[transition-state theory on optB88-vdW//r2SCAN+rVV10] amorphous Si3N4 with 4.3 NH2 and 4.3 NH per nm², reaction N-H* + HfCl4 → N-HfCl3* + HCl at a full inhibitor layer of 1,2,4-triazole (bound by triazole + NH2* → C2H2N3* + NH3; 3.4 per nm²), less one molecule per cell,, 1.16 nm² cell, gas at 10 Pa (remark: not checked against measurements; an unconfirmed saddle; its edge-sharing tetrahedra may be unusually reactive; one patch of a glass that a learned potential made; the slab has a lower form; with estimated vibrations): log10 of the net rate per site in s⁻¹, ignoring competing reactions (150 °C) = -15.0, log10 of the net rate per site in s⁻¹, ignoring competing reactions (250 °C) = -9.7, log10 of the net rate per site in s⁻¹, ignoring competing reactions (350 °C) = -6.1
[transition-state theory on optB88-vdW//r2SCAN+rVV10] hydroxylated (1̄11) surface of monoclinic ZrO₂, with 4.5 bridging OH groups per nm², reaction Ru(tmm)(CO)3 → Ru(tmm)(CO)2* + CO (Ru(tmm)(CO)3 = tricarbonyl(trimethylenemethane)ruthenium) at a full inhibitor layer of acetic acid (bound by AcOH + OH* → C2H3O2* + H2O; 4.5 per nm²), surface cell area 1.33 nm², p = 10 Pa (remark: not checked against measurements; from a constrained structure, not a true saddle; the final products' energy is unknown; with estimated vibrations): log10 of the net rate per site in s⁻¹, ignoring competing reactions (150 °C) = -33.2, log10 of the net rate per site in s⁻¹, ignoring competing reactions (250 °C) = -27.0, log10 of the net rate per site in s⁻¹, ignoring competing reactions (350 °C) = -22.7
[transition-state theory on rev-vdW-DF2//r2SCAN+rVV10] amorphous HfO₂ with 6.7 OH/nm², reaction O-H* + HfCpCl3 → O-Hf(C5H5)Cl2* + HCl (HfCpCl3 = trichloro(cyclopentadienyl)hafnium) at a full inhibitor layer of (dimethylamino)trimethylsilane (bound by SiMe3(NMe2) + H* → SiC3H9* + C2H7N; 2.5 per nm²), surface cell area 1.19 nm², p = 10 Pa (remark: not checked against measurements; from a constrained structure, not a true saddle; one patch of a glass that a learned potential made; with estimated vibrations): log10 of the net rate per site in s⁻¹, ignoring competing reactions (150 °C) = -14.7, log10 of the net rate per site in s⁻¹, ignoring competing reactions (250 °C) = -12.5, log10 of the net rate per site in s⁻¹, ignoring competing reactions (350 °C) = -10.9
[transition-state theory on optB88-vdW//r2SCAN+rVV10] pristine TiN(100), reaction MoOF4 → MoOF3* + F* at a full inhibitor layer of acetic acid (bound by AcOH → C2H3O2* + ½ H2; 5.6 per nm²), surface cell area 1.78 nm², p = 10 Pa (remark: not checked against measurements; each molecule is taken to wait as the bound ion; from a constrained structure, not a true saddle; its electronic state is in doubt; other bonds change too; the adsorbed precursor is ionized, so this holds only at about one per cell; the inhibitors move aside, over an unknown barrier; the product can fall back, so it assumes a further step that takes 1 s; with estimated vibrations): log10 of the net rate per site in s⁻¹, ignoring competing reactions (250 °C) = -5.0, log10 of the net rate per site in s⁻¹, ignoring competing reactions (400 °C) = -7.0, log10 of the net rate per site in s⁻¹, ignoring competing reactions (550 °C) = -8.3
[transition-state theory on r2SCAN+rVV10] amorphous SiO2 with 4.1 OH per nm², reaction O-H* + MoCl5 → O-MoCl4* + HCl at a full inhibitor layer of 2,2,6,6-tetramethyl-3,5-heptanedione (enol) (bound by Hthd + OH* → C11H19O2* + H2O; 1.4 per nm²), less one molecule per cell,, 1.45 nm² cell, gas at 10 Pa (remark: not checked against measurements; from a constrained structure, not a true saddle; one patch of a glass that a learned potential made; the products lie above the transition state; the slab has a lower form; with estimated vibrations): log10 of the net rate per site in s⁻¹, ignoring competing reactions (250 °C) = 4.1, log10 of the net rate per site in s⁻¹, ignoring competing reactions (400 °C) = 3.9, log10 of the net rate per site in s⁻¹, ignoring competing reactions (550 °C) = 3.6
[transition-state theory on optB88-vdW//r2SCAN+rVV10] clean (110) surface of tungsten, reaction Mo(CO)6 → Mo(CO)5* + CO* at a full inhibitor layer of octylphosphonic acid (bound by OctPO3H2 → PC8H18O3* + ½ H2; 5.4 per nm²), less one molecule per cell,, surface cell area 1.48 nm², p = 10 Pa (remark: not checked against measurements; from a constrained structure, not a true saddle; the final products' energy is unknown; the inhibitors move aside, over an unknown barrier; the reference layer relaxed to a lower form; the top may be a constrained point on the way into the layer; with estimated vibrations): log10 of the net rate per site in s⁻¹, ignoring competing reactions (150 °C) = -42.8, log10 of the net rate per site in s⁻¹, ignoring competing reactions (250 °C) = -34.8, log10 of the net rate per site in s⁻¹, ignoring competing reactions (350 °C) = -29.2
[transition-state theory on ωB97M-V//r2SCAN+rVV10] amorphous Al₂O₃ with 7.2 OH/nm², reaction [C2H3O2]* + Hf(NMe2)4 → NMe2* + [C2H3O2]Hf(NMe2)3* (Hf(NMe2)4 = tetrakis(dimethylamido)hafnium) at a full inhibitor layer of acetic acid (bound by AcOH + OH* → C2H3O2* + H2O; 5.4 per nm²), less one molecule per cell,, surface cell area 1.11 nm², p = 10 Pa (remark: not checked against measurements; in the adsorbed product the ligand only bridges to the surface; one patch of a glass that a learned potential made; the product can fall back, so it assumes a further step that takes 1 s; the reference layer relaxed to a lower form; the slab has a lower form; with estimated vibrations): log10 of the net rate per site in s⁻¹, ignoring competing reactions (150 °C) = -12.7, log10 of the net rate per site in s⁻¹, ignoring competing reactions (250 °C) = -11.5, log10 of the net rate per site in s⁻¹, ignoring competing reactions (350 °C) = -11.9
[transition-state theory on rev-vdW-DF2//r2SCAN+rVV10] amorphous Ta2O5 with 4.7 OH per nm², reaction Ru(tmm)(CO)3 → Ru(tmm)(CO)2* + CO (Ru(tmm)(CO)3 = tricarbonyl(trimethylenemethane)ruthenium) at a full inhibitor layer of ethanol (bound by EtOH + OH* → C2H5O* + H2O; 4.7 per nm²), less one molecule per cell,, 1.27 nm² cell, gas at 10 Pa (remark: not checked against measurements; a higher saddle may lie on the way; from a constrained structure, not a true saddle; one patch of a glass that a learned potential made; the constraint may raise the top; the slab has a lower form; with estimated vibrations): log10 of the net rate per site in s⁻¹, ignoring competing reactions (150 °C) = -37.3, log10 of the net rate per site in s⁻¹, ignoring competing reactions (250 °C) = -30.4, log10 of the net rate per site in s⁻¹, ignoring competing reactions (350 °C) = -25.6
[transition-state theory on optB88-vdW//r2SCAN+rVV10] bare Ru(0001), reaction SiMe2(tBu)(NMe2) → SiMe2(tBu)* + NMe2* (SiMe2(tBu)(NMe2) = (tert-butyl)(dimethylamino)dimethylsilane), 1.01 nm² cell, gas at 10 Pa (remark: r2SCAN+rVV10 missed its lab check on sticking probabilities; a lower path may exist; crowded by its periodic images; with estimated vibrations): log10 of the net rate per site in s⁻¹, ignoring competing reactions (150 °C) = -6.3, log10 of the net rate per site in s⁻¹, ignoring competing reactions (250 °C) = -5.7, log10 of the net rate per site in s⁻¹, ignoring competing reactions (350 °C) = -5.3, log10 of the net rate per site in s⁻¹, ignoring competing reactions (450 °C) = -5.0
[transition-state theory on ωB97M-V//r2SCAN+rVV10] Si(110) covered by a monolayer of hydrogen (one atom bound to each uppermost Si), reaction Si-H* + GeH4 → Si-GeH3* + H2, surface cell area 1.25 nm², p = 10 Pa (remark: r2SCAN+rVV10 missed its lab check on sticking probabilities; an upper limit): log10 of the net rate per site in s⁻¹, ignoring competing reactions (150 °C) = -29.2, log10 of the net rate per site in s⁻¹, ignoring competing reactions (250 °C) = -23.2, log10 of the net rate per site in s⁻¹, ignoring competing reactions (350 °C) = -19.0, log10 of the net rate per site in s⁻¹, ignoring competing reactions (450 °C) = -16.0
[transition-state theory on rev-vdW-DF2//r2SCAN+rVV10] clean (111) surface of copper, reaction C4H4N* + H2O → pyrrole + OH* at a full inhibitor layer of pyrrole (bound by pyrrole → C4H4N* + ½ H2; 4.0 per nm²), surface cell area 1.48 nm², p = 10 Pa (remark: r2SCAN+rVV10 missed its lab check on layers' densities and losses; includes a rearrangement of the surface; other bonds change too; the loss may only thin the layer): log10 of the net rate per site in s⁻¹, ignoring competing reactions (150 °C) = -0.9, log10 of the net rate per site in s⁻¹, ignoring competing reactions (250 °C) = 0.4, log10 of the net rate per site in s⁻¹, ignoring competing reactions (350 °C) = 1.2, log10 of the net rate per site in s⁻¹, ignoring competing reactions (450 °C) = 1.7